Simulation summary

SrNi<sub>2</sub>Si<sub>3</sub> (Cmcm, #63) was studied in r2SCAN, where its average Bader charge of Sr equals 1.28 e, its average Bader charge of Ni equals -0.50 e and its average Bader charge of Si equals -0.09 e.